When SnRh$_3$CaGe (P$\bar{6}$m2, no. 187) is calculated with r²SCAN, the hyperbolic window width is 0.00 eV and the average interband dielectric loss factor ε″ over the 800–2500 nm band is 22.
When Au$_3$Pt$_3$Hf$_2$ (R32, no. 155) is calculated with r²SCAN (remark: metallic, and in good metals electrons carry most of the heat), the B/G ratio is 3.82, the longitudinal speed of sound is 3.84 km/s, the S-wave velocity V$_S$ is 1.69 km/s, the mean acoustic wave velocity is 1.91 km/s, the θ$_{Debye}$ is 219 K and the minimum lattice thermal conductivity κ$_{min}$ is 0.60 W/(m K).
We ran r²SCAN on EuLiAsS$_3$ (P2$_1$/c, no. 14) and found that its C$_{11}$ is 70.5 GPa, its C$_{12}$ is 23.9 GPa, its C$_{13}$ is 20.4 GPa, its C$_{22}$ is 70.2 GPa, its C$_{23}$ is 28.2 GPa and its C$_{33}$ is 61.0 GPa.
When In2GeF6 (P-3m1) is calculated with r²SCAN, the ρ$_{calc}$ is 4.84 g/cm3.
When Na6MnBr6Cl2 (Fm-3m) is calculated with HSE, the computed electronic band gap is 4.91 eV.
When PuCr$_2$Tl$_3$Te$_6$ (C2/m, no. 12) is calculated with r2SCAN+rVV10, the ΔH$_f$ is -0.60 eV/atom.
We ran r²SCAN on AgPd$_8$Se$_2$ (Cm, no. 8) and found that its mean net atomic charge of Pd from Bader analysis is -0.01 e, its mean net atomic charge of Ag from Bader analysis is 0.13 e and its mean net atomic charge of Se from Bader analysis is -0.04 e.
We ran r²SCAN on In$_2$Pd$_8$Y (C2/m, no. 12) and found that its electron occupation of the 4d subshell per yttrium atom is 1.9, its barycentre of the filled part of the Y 4d band referenced to the Fermi energy is -3.06 eV, its electron occupation of the 4d subshell per palladium atom is 9.4, its barycentre of the filled part of the Pd 4d band referenced to the Fermi energy is -2.74 eV, its electron occupation of the 5s subshell per indium atom is 1.1 and its barycentre of the filled part of the In 5s band referenced to the Fermi energy is -6.38 eV.
When SnNiMg$_2$ (P6$_3$/mmc, no. 194) is calculated with r²SCAN, the ΔH$_f$ is -0.22 eV/atom.
When C$_{17}$H$_{15}$NO$_5$ (P$\bar{1}$, no. 2) is calculated with r2SCAN+rVV10, the density-of-states mass of conduction electrons is 10 m_0, the effective DOS N$_c$ (T = 300 K) is 8e+20 cm⁻³, the E$_{CB2}$ − E$_{CB1}$ is 0.03 eV, the hole effective mass m$_h$* is 20 m_0, the m$_{dh}$* is 9.9 m_0 and the hole effective density of states (Nv) at 300 K is 7.8e+20 cm⁻³.
We ran r²SCAN on Sc3Ni4Ge4 (Immm) and found that its bare Drude plasma energy is 2.69 eV, its minimum unscreened plasma energy over polarizations is 2.11 eV, its energy of the lowest-lying plasmon is 17.06 eV, its solar absorptance of an opaque sample is 49 %, its fraction of daylight transmitted by a 10-nm-thick film is 22 % and its hyperbolic window width is 0.00 eV.
When Na2NbSe3 (P-1) is calculated with r²SCAN, the niobium electric field gradient (V$_{zz}$) is 6.15 ×10²¹ V/m², the quadrupole asymmetry parameter for niobium is 0.31, the unsigned quadrupole coupling constant (QCC) of Nb is 47.6 MHz and the frequency of the uppermost Nb NQR line is 7.87 MHz.